Computed values

vdW-DF-C09 gives hexagonal NbSSe (P6_3mc) (under 1 GPa pressure) a density of states within about 0.2 eV of the Fermi level of 0.962 states/eV per atom.

PBE+D3(BJ) gives WVS4 (P-6m2) a density of states within about 0.2 eV of the Fermi level of 0.312 states/eV per atom, a spin polarisation near the Fermi level of -36.18 % and a largest spin moment on one atom of 0.678 μB.

rev-vdW-DF2 gives hexagonal NbWS2Se2 (P-6m2) a density of states within about 0.2 eV of the Fermi level of 0.477 states/eV per atom.

GGA-PBE gives rhombohedral Nb5C2N3 (R-3m) ((10-10)-plane biaxial strain: +2%) (remark: doubtful) a density of states within about 0.2 eV of the Fermi level of 0.410 states/eV per atom.

GGA-PBEsol predicts that orthorhombic AgIn3 (Immm) has a density of states within about 0.2 eV of the Fermi level of 0.385 states/eV per atom.

GGA-PBEsol gives AlB2-type TiB2 (+2.25% shear, axes [0001] and [1-100]) a density of states within about 0.2 eV of the Fermi level of 0.125 states/eV per atom, an energy relative to the unstrained cell of 3.622 meV/atom and a shear stress of 6.149 GPa.

AM05 predicts that tetragonal TiMoRu2 (P4/mmm) (uniaxial strain ∥ [001]: +3%) has a density of states within about 0.2 eV of the Fermi level of 0.765 states/eV per atom and a mean Fermi velocity of 4.482 10⁵ m/s.

AM05 gives trigonal ordered Zn0.5Mg0.5GaGe (P3m1) a density of states within about 0.2 eV of the Fermi level of 0.337 states/eV per atom.

r²SCAN gives NiAs-type PtBi (P6_3/mmc) a density of states within about 0.2 eV of the Fermi level of 0.460 states/eV per atom and a mean Fermi velocity of 9.102 10⁵ m/s.

GGA-PBEsol gives trigonal HfMoS3Te (P3m1) a density of states within about 0.2 eV of the Fermi level of 0.575 states/eV per atom.

LAK predicts that orthorhombic FePd2Pt (Pmmm) (uniaxial strain ∥ [010]: +1.6%) has a density of states within about 0.2 eV of the Fermi level of 0.658 states/eV per atom, a mean Fermi velocity of 4.249 10⁵ m/s, a spin polarisation near the Fermi level of -56.20 % and a largest spin moment on one atom of 3.419 μB.

r²SCAN+SOC gives orthorhombic ordered Sn0.7Si0.3 (Imm2) ((001)-plane biaxial strain: -1%) a density of states within about 0.2 eV of the Fermi level of 0.472 states/eV per atom.

LDA gives Heusler ScPd2In (Fm-3m) a density of states within about 0.2 eV of the Fermi level of 0.483 states/eV per atom and a mean Fermi velocity of 6.418 10⁵ m/s.

vdW-DF-cx predicts that Pb2Si2Se3Te3 (Cm) has a density of states within about 0.2 eV of the Fermi level of 0.288 states/eV per atom.

GGA-PBE predicts that trigonal Sn2GePb (P3m1) (uniaxial strain ∥ [0001]: -3%) has a density of states within about 0.2 eV of the Fermi level of 0.170 states/eV per atom and a mean Fermi velocity of 3.928 10⁵ m/s.

rVV10 gives tetragonal PdFeZn2 (P4/mmm) (lattice fixed to that of PdPtZn2) a density of states within about 0.2 eV of the Fermi level of 0.767 states/eV per atom, a mean Fermi velocity of 3.302 10⁵ m/s, a spin polarisation near the Fermi level of -45.39 % and a largest spin moment on one atom of 2.489 μB.

GGA-PBEsol predicts that monoclinic Ag2PbGeS4 (C2/m) has a density of states within about 0.2 eV of the Fermi level of 0.319 states/eV per atom.

AM05 gives CuIn2 (Fm-3m) (on the lattice of AuIn2) a density of states within about 0.2 eV of the Fermi level of 0.379 states/eV per atom and a mean Fermi velocity of 12.09 10⁵ m/s.

SCAN gives CaF2-type CoSi2 a density of states within about 0.2 eV of the Fermi level of 0.319 states/eV per atom and a mean Fermi velocity of 7.975 10⁵ m/s.

GGA-PBE predicts that hexagonal Ta2Hf2CN3 (P-6m2) has a density of states within about 0.2 eV of the Fermi level of 0.332 states/eV per atom.

As measured, MgAg (Pm-3m) has a melting point of 840 °C (body-centred cubic). GGA-PBEsol predicts that B2 MgAg (Pm-3m) has a density of states within about 0.2 eV of the Fermi level of 0.285 states/eV per atom, a mean Fermi velocity of 12.87 10⁵ m/s and a melting point of 1098 K.

r²SCAN predicts that PtNi3GeSi3 (Pm) (+1.5% uniaxial strain along [001]) has a density of states within about 0.2 eV of the Fermi level of 0.322 states/eV per atom, an energy relative to the unstrained cell of 1.560 meV/atom and a uniaxial stress, positive in tension of 2.344 GPa.

rVV10 gives TaWS2Se2 (P3m1) (+1.5% biaxial strain in the (0001) plane) (remark: doubtful: the average over energy may be far from the value at the Fermi level itself, and can even change the other way) a density of states within about 0.2 eV of the Fermi level of 0.475 states/eV per atom.

GGA-PBE predicts that Ag3AuCu2Sn2 (Amm2) (-2.25% biaxial strain in the (001) plane) has a density of states within about 0.2 eV of the Fermi level of 0.260 states/eV per atom and a mean in-plane stress, positive in tension of -1.802 GPa.

PBE+D3(BJ) gives In (Pm-3m) (at 1 GPa) a density of states within about 0.2 eV of the Fermi level of 0.524 states/eV per atom, a mean Fermi velocity of 13.85 10⁵ m/s, an elastic constant C11 of 99.96 GPa, an elastic constant C12 of 16.71 GPa and an elastic constant C44 of -6.24 GPa.

LDA gives Pt2Al3 (P-3m1) (at 4 GPa) a density of states within about 0.2 eV of the Fermi level of 0.174 states/eV per atom.

WC predicts that hexagonal Cs3Sb (P6_3/mmc) (remark: doubtful) has a density of states within about 0.2 eV of the Fermi level of 0.080 states/eV per atom.

GGA-PBE predicts that trigonal RuAl2 (P-3m1) (lattice fixed to that of CoAl2) has a density of states within about 0.2 eV of the Fermi level of 0.615 states/eV per atom and a mean Fermi velocity of 4.887 10⁵ m/s.

LDA predicts that B2 CoAl (Pm-3m) has a density of states within about 0.2 eV of the Fermi level of 0.408 states/eV per atom and a mean Fermi velocity of 3.339 10⁵ m/s.

LDA predicts that trigonal EuAl2Si2 (P-3m1) (remark: doubtful) has a density of states within about 0.2 eV of the Fermi level of 0.633 states/eV per atom and a spin polarisation near the Fermi level of 74.60 %.

LDA gives trigonal Ge2Al2Se5 (P-3m1) (remark: doubtful) a density of states within about 0.2 eV of the Fermi level of 0.044 states/eV per atom.

GGA-PBEsol predicts that tetragonal MnCo6Pt (P4/mmm) (remark: doubtful) has a density of states within about 0.2 eV of the Fermi level of 1.135 states/eV per atom, a spin polarisation near the Fermi level of -54.08 % and a largest spin moment on one atom of 2.492 μB.